1. La$_{5}$Ni$_{2}$As (#19): DFT (r2SCAN) density 6.73 g/cm³, energy above competing phases 45 meV/atom, cohesive energy 4.55 eV/atom, states at Fermi level 0.71 per eV per atom
2. TlNdTe2 (R-3m): r²SCAN+rVV10 density 6.99 g/cm³, energy above competing phases -29 meV/atom; vs experiment: density 6.9 g/cm³ (α-NaFeO2 type, X-ray density)